Sb2Ga2PAs3 (No. 25) by HSE => density of states within about 0.2 eV of the Fermi energy 0.342 states/eV per atom
CaWO3 (No. 167) by HSE => density of states within about 0.2 eV of the Fermi energy 0.364 states/eV per atom
CaAg4Sb2 (No. 166) by GGA-PBEsol => density of states within about 0.2 eV of the Fermi energy 0.173 states/eV per atom, Hill shear modulus 16.66 GPa, VRH Young's modulus 46.05 GPa, C11 130.7 GPa, C12 61.47 GPa, C13 36.55 GPa
Y4Zr (No. 87) by GGA-PBEsol => density of states within about 0.2 eV of the Fermi energy 1.300 states/eV per atom, orientationally averaged unscreened plasma frequency 3.462 eV, free-carrier plasma energy in the ab plane 3.588 eV, ωp ∥ c 3.197 eV, (ρλ)_avg over directions 13.94 10⁻¹⁶ Ω m², (ρλ)_ab 13.01 10⁻¹⁶ Ω m²
TaMo3C2N2 (P3m1) by MS0 => density of states within about 0.2 eV of the Fermi energy 0.291 states/eV per atom
AlB2-type magnesium diboride, shear strain of +3% between the [1-100] and [11-20] directions by HSE => density of states within about 0.2 eV of the Fermi energy 0.182 states/eV per atom, average Fermi velocity 9.631 10⁵ m/s, E_strained − E_unstrained 3.868 meV atom⁻¹, shearing stress 5.577 GPa
gamma-TiCu (No. 129), +2.4% equibiaxial strain in (100) by r²SCAN => density of states within about 0.2 eV of the Fermi energy 0.594 states/eV per atom, average Fermi velocity 3.921 10⁵ m/s, E_strained − E_unstrained 8.509 meV atom⁻¹, half-trace of the in-plane stress tensor (compression negative) 3.890 GPa
Ta2ZnC (No. 160) by r²SCAN => density of states within about 0.2 eV of the Fermi energy 0.342 states/eV per atom, average Fermi velocity 3.355 10⁵ m/s
Cu2AgZn (P4/mmm), on the lattice of Pd2AgZn by r²SCAN => density of states within about 0.2 eV of the Fermi energy 0.299 states/eV per atom, average Fermi velocity 10.10 10⁵ m/s
Ti3AlC (No. 221), -1.2% equibiaxial strain in (001) by TPSS => density of states within about 0.2 eV of the Fermi energy 0.580 states/eV per atom, E_strained − E_unstrained 5.977 meV atom⁻¹, half-trace of the in-plane stress tensor (compression negative) -4.853 GPa
TiRu3Al2 (Cmmm) by HSE => density of states within about 0.2 eV of the Fermi energy 0.440 states/eV per atom
Sn2S2SeTe (No. 156), +1% strain along the [1-100] axis, no transverse cell relaxation by vdW-DF-cx => density of states within about 0.2 eV of the Fermi energy 0.245 states/eV per atom, E_strained − E_unstrained 0.560 meV atom⁻¹, stress along the uniaxial loading direction (positive for tension) 0.782 GPa